DFT results

selenate jarosite RbFe3(SeO4)2(OH)6 by r2SCAN+U and HSE06 => strongest IR peak position 3574 cm-1, integrated molar absorption coefficient of the strongest IR band 3362 km/mol, total IR intensity 18593 km/mol, highest LO frequency of the IR-active modes 3618 cm-1
FeIn(AsO4)2 in I-4m2, #119 by r2SCAN+U and HSE06 => strongest IR peak position 757 cm-1, integrated molar absorption coefficient of the strongest IR band 3325 km/mol, total IR intensity 9273 km/mol, highest LO frequency of the IR-active modes 951 cm-1
Ag(O2)F in C2221, #20 by r2SCAN and HSE06 => strongest IR peak position 1303 cm-1, integrated molar absorption coefficient of the strongest IR band 220 km/mol, total IR intensity 642 km/mol, highest LO frequency of the IR-active modes 1329 cm-1
Ga2SeS2 in Cc, #9 by r²SCAN => strongest IR peak position 338 cm-1, integrated molar absorption coefficient of the strongest IR band 290 km/mol, total IR intensity 1431 km/mol, highest LO frequency of the IR-active modes 422 cm-1
K2Te2 in P-62m by r2SCAN+rVV10 and r2SCAN => strongest IR peak position 125 cm-1, integrated molar absorption coefficient of the strongest IR band 84.8 km/mol, total IR intensity 220 km/mol, highest LO frequency of the IR-active modes 150 cm-1
Sr4Ta2O9 in P63/m, #176 by r²SCAN => strongest IR peak position 651 cm-1, integrated molar absorption coefficient of the strongest IR band 3679 km/mol, total IR intensity 11177 km/mol, highest LO frequency of the IR-active modes 802 cm-1
FeB2O4 in P-1, #2 by r2SCAN+U and HSE06 => strongest IR peak position 1008 cm-1, integrated molar absorption coefficient of the strongest IR band 1838 km/mol, total IR intensity 6332 km/mol, highest LO frequency of the IR-active modes 1246 cm-1
BaBAsS4 in Pnma, #62 by r2SCAN+rVV10 and r2SCAN => strongest IR peak position 824 cm-1, integrated molar absorption coefficient of the strongest IR band 1114 km/mol, total IR intensity 2745 km/mol, highest LO frequency of the IR-active modes 955 cm-1
zinc-blende CdTe in F-43m by r2SCAN+rVV10 and r2SCAN => strongest IR peak position 140 cm-1, integrated molar absorption coefficient of the strongest IR band 241 km/mol, total IR intensity 241 km/mol, highest LO frequency of the IR-active modes 166 cm-1; vs lab value: zone-centre LO phonon 169 cm⁻¹ (zincblende)
Sc2Te5O13 in P-1, #2 by r2SCAN+rVV10 and r2SCAN => strongest IR peak position 604 cm-1, integrated molar absorption coefficient of the strongest IR band 2170 km/mol, total IR intensity 19861 km/mol, highest LO frequency of the IR-active modes 838 cm-1
ZnIn2SeS3 in P1, #1 by r2SCAN+rVV10 and r2SCAN => strongest IR peak position 286 cm-1, integrated molar absorption coefficient of the strongest IR band 507 km/mol, total IR intensity 1904 km/mol, highest LO frequency of the IR-active modes 347 cm-1
caesium sulfamate in Pnma, #62 by r²SCAN => strongest IR peak position 1247 cm-1, integrated molar absorption coefficient of the strongest IR band 519 km/mol, total IR intensity 3372 km/mol, highest LO frequency of the IR-active modes 3501 cm-1